With r2SCAN, we obtain for Cl substituting for Ru at the coincidence interface of RuAl(110) with O-terminated α-quartz SiO2(0001) (one solute atom per 1.26 nm², matched at 10:6 surface cells, rotated by 0°, SiO2 strained by 1.1% and -1%) (remark: this method missed its lab check; an idealized interface, with no sites tried inside the SiO2; the partner has distorted; the host has moments that may be an artifact; the interface was relaxed in a higher electronic state; the conductor would break within itself first; the fracture surfaces are metastable; the bare oxygen-rich face may have a lower form) a Rice-Wang strengthening energy per solute atom (positive = strengthening, negative = embrittling), solute remaining on the RuAl surface of -0.07 eV and a solute effect on work of separation, ΔW_sep per unit area, solute on the RuAl cleavage surface of -0.01 J/m^2.
Calculations on Pd at the fcc Cu Σ17(410)[001] symmetric tilt grain boundary (0.79 nm² per solute atom) with RPBE (remark: only its sign in r2SCAN was checked against measurements) yield a Rice-Wang embrittlement energy per solute atom, signed negative for embrittlers and positive for cohesion enhancers, solute not redistributed after cleavage of 0.33 eV.
With r2SCAN, we obtain for Ta on the Co site at the CSL interface between Si-terminated CoSi2(111) and N-terminated TaN(0001) in the WC structure (Γ = 1/0.86 atoms/nm², 7:12 interface supercell, twisted by 10.9°, TaN lattice strained -2.2% and -2.2%) (remark: this method missed its lab check; an idealized interface, with no sites tried inside the TaN; may depend strongly on the coverage; a lower structure may exist; the clean interface may be only metastable; the conductor would break within itself first; the fracture surfaces are metastable) a Rice-Wang strengthening energy per solute atom (positive = strengthening, negative = embrittling), solute remaining on the TaN surface of -0.27 eV and a solute effect on work of separation, ΔW_sep per unit area, solute on the TaN cleavage surface of -0.05 J/m^2.
Calculations on Ga solute at the Σ5(310)[001] STGB in bcc Mo (0.78 nm² per solute atom) with RPBE (remark: only its sign in r2SCAN was checked against measurements) yield a free-surface minus interface segregation energy per solute atom (Rice-Wang, negative = embrittling), with the most stable site on either fracture surface of -1.39 eV.
Calculations on Mn-for-Al substitution at the coincidence-site-lattice interface of θ-CuAl2(001) (Al-terminated) and α-quartz SiO2(0001) (O-terminated) (Γ = 1/1.08 atoms/nm², 3:5 interface supercell, twisted by 15°, SiO2 lattice strained 3.5% and -0.4%) with r2SCAN (remark: this method missed its lab check; an idealized interface, with no sites tried inside the SiO2; the partner has distorted; the conductor would break within itself first; the fracture surfaces are metastable; the bare oxygen-rich face may have a lower form) yield a Rice-Wang strengthening energy per solute atom (positive = strengthening, negative = embrittling), solute remaining on the CuAl2 surface of 0.00 eV and a solute effect on work of separation, ΔW_sep per unit area, solute on the CuAl2 cleavage surface of 0.00 J/m^2.
Calculations on Au-segregated Mo(110)/Ru(0001) coincidence interface (area per solute 1.05 nm², surface cell ratio 15:16, relative rotation 24.7°, residual Ru strain 3% / 0.9%) with RPBE (remark: the same calculation in r2SCAN missed its lab check; an idealized interface, with no sites tried inside the Ru) yield a change in Griffith work of interfacial separation per solute atom (Rice-Wang, negative if embrittling), solute on the molybdenum fracture surface of -1.27 eV.
Calculations on B substituting for Si at the coincidence interface of tetragonal MoSi2(110) with Ru(0001) (area per solute 1.24 nm², surface cell ratio 7:19, relative rotation 4.2°, residual Ru strain 1.6% / 1.3%) with r2SCAN (remark: this method missed its lab check; an idealized interface, with no sites tried inside the Ru; the conductor would break within itself first) yield a Rice-Wang strengthening energy per solute atom (positive = strengthening, negative = embrittling), solute remaining on the MoSi2 surface of 0.26 eV and a solute effect on work of separation, ΔW_sep per unit area, solute on the MoSi2 cleavage surface of 0.03 J/m^2.
Calculations on Zr at a Σ = 13 (31-40)[0001] symmetric tilt GB in hexagonal close-packed Ru (0.83 nm² per solute atom) with r2SCAN (remark: only its sign was checked against measurements; the host has moments that may be an artifact) yield a Rice-Wang embrittlement energy per solute atom, signed negative for embrittlers and positive for cohesion enhancers, solute not redistributed after cleavage of 0.13 eV and a segregation-induced change in ideal work of fracture per unit area, solute staying at its as-cleaved site of 0.03 J/m^2.
Calculations on Sc at the coincidence interface of Cu(111) with Ru(0001) (one solute atom per 0.72 nm², matched at 13:12 surface cells, rotated by 16.1°, Ru strained by -2.7% and -2.7%) with r2SCAN (remark: this method missed its lab check; an idealized interface, with no sites tried inside the Ru; the conductor would break within itself first) yield a change in Griffith work of interfacial separation per solute atom (Rice-Wang, negative if embrittling), solute on the copper fracture surface of 0.18 eV and a solute-induced change in work of separation, with the solute on the Cu side after fracture of 0.04 J/m^2.
Calculations on Ga segregant at the N-terminated Cu(111)/WC-type TaN(0001) coincidence interface (Γ = 1/0.66 atoms/nm², 4:3 interface supercell, twisted by 30°, TaN lattice strained -0.6% and -0.6%) with RPBE (remark: the same calculation in r2SCAN missed its lab check; an idealized interface, with no sites tried inside the TaN; the fracture surfaces are metastable) yield a Rice-Wang strengthening energy per solute atom (positive = strengthening, negative = embrittling), solute remaining on the TaN surface of -0.22 eV.
With RPBE, we obtain for Pt segregant at the Ti-terminated Ru(0001)/TiN(111) coincidence interface (Γ = 1/1.01 atoms/nm², 16:13 interface supercell, twisted by 13.9°, TiN lattice strained 0.3% and 0.3%) (remark: the same calculation in r2SCAN missed its lab check; an idealized interface, with no sites tried inside the TiN; the conductor would break within itself first) a change in Griffith work of interfacial separation per solute atom (Rice-Wang, negative if embrittling), solute on the ruthenium fracture surface of -0.03 eV.
Calculations on Mg at the metal/ceramic-type coincidence boundary joining Rh(111) to the Si-terminated (111) face of 3C-SiC (Γ = 1/0.75 atoms/nm², 4:3 interface supercell, twisted by 30°, SiC lattice strained 0.7% and 0.7%) with r2SCAN (remark: this method missed its lab check; an idealized interface, with no sites tried inside the SiC; the conductor would break within itself first) yield a change in Griffith work of interfacial separation per solute atom (Rice-Wang, negative if embrittling), solute on the rhodium fracture surface of -0.36 eV and a solute-induced change in work of separation, with the solute on the Rh side after fracture of -0.08 J/m^2.
With r2SCAN, we obtain for Ni-segregated Rh(111)/Ti(0001) coincidence interface (area per solute 1.00 nm², surface cell ratio 16:13, relative rotation 13.9°, residual Ti strain 1.6% / 1.6%) (remark: this method missed its lab check; an idealized interface, with no sites tried inside the Ti; a lower structure may exist; the conductor would break within itself first) a change in Griffith work of interfacial separation per solute atom (Rice-Wang, negative if embrittling), solute on the rhodium fracture surface of -0.05 eV and a solute-induced change in work of separation, with the solute on the Rh side after fracture of -0.01 J/m^2.
Calculations on Rh (fcc) sigma-3 (112)[1-10] symmetric tilt grain boundary containing Hf (0.71 nm² per solute atom) with RPBE (remark: only its sign in r2SCAN was checked against measurements) yield a free-surface minus interface segregation energy per solute atom (Rice-Wang, negative = embrittling), with the most stable site on either fracture surface of 0.02 eV.
With RPBE, we obtain for Ru substituting for Al at the coincidence interface of NiAl(110) with bcc Ta(110) (area per solute 0.70 nm², surface cell ratio 2:3, relative rotation 0°, residual Ta strain 0.1% / 0.1%) (remark: the same calculation in r2SCAN missed its lab check; an idealized interface, with no sites tried inside the Ta; the conductor would break within itself first) a Rice-Wang strengthening energy per solute atom (positive = strengthening, negative = embrittling), solute remaining on the NiAl surface of 0.95 eV.
Calculations on W substituting for Al at the coincidence θ-CuAl2–TaN interface (Al-terminated CuAl2(001), Ta-terminated WC-type TaN(0001)) (Γ = 1/1.08 atoms/nm², 3:15 interface supercell, twisted by 15°, TaN lattice strained 0.1% and -3.7%) with PBEsol (remark: the same calculation in r2SCAN missed its lab check; an idealized interface, with no sites tried inside the TaN; a lower, rearranged form isn't counted; the conductor would break within itself first; the fracture surfaces are metastable) yield a Rice-Wang strengthening energy per solute atom (positive = strengthening, negative = embrittling), solute remaining on the CuAl2 surface of -0.75 eV.
Calculations on titanium at the coincidence-lattice interface between Rh(111) and the N-terminated (000-1) face of wurtzite-structure AlN (Γ = 1/0.75 atoms/nm², 4:3 interface supercell, twisted by 30°, AlN lattice strained -0.1% and -0.1%) with r2SCAN (remark: this method missed its lab check; an idealized interface, with no sites tried inside the AlN) yield a change in Griffith work of interfacial separation per solute atom (Rice-Wang, negative if embrittling), solute on the rhodium fracture surface of 0.56 eV and a solute-induced change in work of separation, with the solute on the Rh side after fracture of 0.12 J/m^2.
Calculations on Mn at the coincidence interface of Ir(111) with N-terminated TiN(111) (one solute atom per 1.02 nm², matched at 16:13 surface cells, rotated by 13.9°, TiN strained by 0.8% and 0.8%) with RPBE (remark: the same calculation in r2SCAN missed its lab check; an idealized interface, with no sites tried inside the TiN) yield a Rice-Wang strengthening energy per solute atom (positive = strengthening, negative = embrittling), solute remaining on the TiN surface of 0.53 eV.
With PBEsol, we obtain for Sc at the coincidence interface of Mo(110) with TiN(001) (one solute atom per 0.84 nm², matched at 12:10 surface cells, rotated by 26.2°, TiN strained by -1.9% and -4.1%) (remark: the same calculation in r2SCAN missed its lab check; an idealized interface, with no sites tried inside the TiN; the fracture surfaces are metastable) a change in Griffith work of interfacial separation per solute atom (Rice-Wang, negative if embrittling), solute on the molybdenum fracture surface of -0.69 eV.
With r2SCAN, we obtain for molybdenum substituted for aluminum at the coincidence-site-lattice (CSL) interface of Al3Sc(111) and Ru(0001) (area per solute 0.87 nm², surface cell ratio 3:13, relative rotation 16.1°, residual Ru strain 2.7% / 2.7%) (remark: this method missed its lab check; an idealized interface, with no sites tried inside the Ru; the conductor would break within itself first) a Rice-Wang strengthening energy per solute atom (positive = strengthening, negative = embrittling), solute remaining on the Al3Sc surface of 0.30 eV and a solute effect on work of separation, ΔW_sep per unit area, solute on the Al3Sc cleavage surface of 0.06 J/m^2.
With RPBE, we obtain for Al in place of Mo at the CSL interface of tetragonal MoSi2(110) with body-centered cubic Ta(110) (area per solute 1.06 nm², surface cell ratio 3:7, relative rotation 24.7°, residual Ta strain 1.4% / -3.1%) (remark: the same calculation in r2SCAN missed its lab check; an idealized interface, with no sites tried inside the Ta; the conductor would break within itself first) a Rice-Wang strengthening energy per solute atom (positive = strengthening, negative = embrittling), solute remaining on the MoSi2 surface of -1.24 eV.
Calculations on Cu at the Ir(111)/β-Si3N4(0001) coincidence interface (Γ = 1/1.60 atoms/nm², 25:3 interface supercell, twisted by 30°, Si3N4 lattice strained 3.2% and 3.2%) with r2SCAN (remark: this method missed its lab check; an idealized interface, with no sites tried inside the Si3N4; the fracture surfaces are metastable; includes a transfer of charge that parted faces wouldn't have) yield a Rice-Wang strengthening energy per solute atom (positive = strengthening, negative = embrittling), solute remaining on the Si3N4 surface of 0.91 eV and a solute effect on work of separation, ΔW_sep per unit area, solute on the Si3N4 cleavage surface of 0.09 J/m^2.
With RPBE, we obtain for W at the coherent Ir(111)/Ru(0001) interface (area per solute 0.77 nm², surface cell ratio 1:1, relative rotation 0°, residual Ru strain 0.5% / 0.5%) (remark: the same calculation in r2SCAN missed its lab check; an idealized interface, with no sites tried inside the Ru; the conductor would break within itself first) a change in Griffith work of interfacial separation per solute atom (Rice-Wang, negative if embrittling), solute on the ruthenium fracture surface of 2.57 eV.
Calculations on Co substituting for Cu at the coincidence interface of Al-terminated θ-CuAl2(001) with TiN(001) (Γ = 1/0.72 atoms/nm², 1:4 interface supercell, twisted by 0°, TiN lattice strained 0.3% and 0.3%) with r2SCAN (remark: this method missed its lab check; an idealized interface, with no sites tried inside the TiN) yield a Rice-Wang strengthening energy per solute atom (positive = strengthening, negative = embrittling), solute remaining on the CuAl2 surface of 0.28 eV and a solute effect on work of separation, ΔW_sep per unit area, solute on the CuAl2 cleavage surface of 0.06 J/m^2.
With RPBE, we obtain for interfacial W in the Cu(111)/N-TiN(111) coincidence interface (N-terminated TiN) (Γ = 1/0.66 atoms/nm², 4:3 interface supercell, twisted by 30°, TiN lattice strained -2.4% and -2.4%) (remark: the same calculation in r2SCAN missed its lab check; an idealized interface, with no sites tried inside the TiN; the two sides sheared, so it depends on the coverage) a change in Griffith work of interfacial separation per solute atom (Rice-Wang, negative if embrittling), solute on the copper fracture surface of 2.01 eV.
Calculations on Mn substituting for Mo at the coincidence interface of tetragonal MoSi2(110) with N-terminated TiN(111) (Γ = 1/0.71 atoms/nm², 4:9 interface supercell, twisted by 0.1°, TiN lattice strained 0.9% and 0.6%) with PBEsol (remark: the same calculation in r2SCAN missed its lab check; an idealized interface, with no sites tried inside the TiN; a lower, rearranged form isn't counted; the host has moments that may be an artifact; the fracture surfaces are metastable) yield a Rice-Wang strengthening energy per solute atom (positive = strengthening, negative = embrittling), solute remaining on the MoSi2 surface of -0.57 eV.
With RPBE, we obtain for B at a Σ = 11 (332)[1-10] symmetric tilt GB in body-centred cubic W (0.94 nm² per solute atom) (remark: only its sign in r2SCAN was checked against measurements) a free-surface minus interface segregation energy per solute atom (Rice-Wang, negative = embrittling), with the most stable site on either fracture surface of 0.47 eV.
With PBEsol, we obtain for TaN (WC-type), (10-11) twin boundary, Si on Ta site (0.90 nm² per solute atom) (remark: not checked against measurements) a Rice-Wang embrittlement energy per solute atom, signed negative for embrittlers and positive for cohesion enhancers, solute not redistributed after cleavage of -1.99 eV.
Calculations on NiSi (MnP-type), (111) twin boundary, Ru on Ni site (1.14 nm² per solute atom) with PBEsol (remark: not checked against measurements; the cut leaves faces that lie above the crystal's plain ones) yield a Rice-Wang embrittlement energy per solute atom, signed negative for embrittlers and positive for cohesion enhancers, solute not redistributed after cleavage of 0.98 eV.
With RPBE, we obtain for As substituting for Si at the coincidence interface of C54 TiSi2(001) with N-terminated TiN(111) (one solute atom per 1.38 nm², matched at 7:19 surface cells, rotated by 4.2°, TiN strained by -3.1% and -3.6%, with a the shortest axis and c the longest) (remark: the same calculation in r2SCAN missed its lab check; an idealized interface, with no sites tried inside the TiN; the host has moments that may be an artifact; the conductor would break within itself first; the fracture surfaces are metastable) a Rice-Wang strengthening energy per solute atom (positive = strengthening, negative = embrittling), solute remaining on the TiSi2 surface of -1.20 eV.